Calculated properties

At the PBE+D3(BJ) level, a two-dimensional (2D) nanosheet of BiSbTe3 (space group P21/m, #11) (1 monolayer) (remark: doubtful) shows a cleavage energy of 0.41 J/m².

At the MACE-MPA-0 (machine-learned potential) level, a sheet of Hf2VSe6 shows a formation energy of -1.10 eV per atom.

According to PBEsol, the Ba2LaNbO6 (010) surface (space group C2/m, #12) (thickness t = 12.3 Å) has an electron affinity of 1.77 eV.

At the RPBE+D3 level, the InGaNAs (11-20) surface (space group P3m1, #156) (thickness t = 3.7 Å) (remark: doubtful: it includes the strain energy of another functional's geometry) shows a surface energy of 0.21 J/m².

At the PET-OMat-S (machine-learned potential) level, a neutral vacant nitrogen site (next to 1 Ga and 3 In) in In3GaAl2N6 (space group P3m1, #156) (supercell size: 36 atoms, reference: pure elements) shows a formation energy of 0.95 eV.

According to LDA, a neutral Mg-on-Si antisite in chalcopyrite MgSiN2 (space group I-42d) (32-atom cell, from the pure elements) (remark: doubtful: it includes the strain energy of another functional's geometry) has a formation energy of 6.36 eV.

At the PBE0@PBE level, a two-dimensional (2D) nanosheet of ordered W0.5Mo0.5Te2 (space group Pmma, #51) (2 ML) shows an electron affinity of 3.18 eV.

According to rVV10, a neutral Sn-on-S antisite (5-fold site) in PbSnS2 (space group Amm2) (24-atom cell, from the pure elements) has a formation energy of 2.70 eV.